PET-OMat-S (machine-learned potential) gives Al2In3N2P3 [R3m, rhombohedral] a bulk modulus of 83 GPa.
r2SCAN gives the (10-10) surface of WCo5 [P-62m] (15.1 Å film) a magnetic moment of 1.15 μB per atom.
HSE06 gives Ti substituting for Sc in Sc2C3N6 [R-3c] (1 in 8) (remark: doubtful) a calculated max. energy gap near E_F of 2.634 eV.
MACE-MPA-0 (machine-learned potential) gives CuCo3Y8S4 [Cm, monoclinic] a bulk modulus of 76 GPa.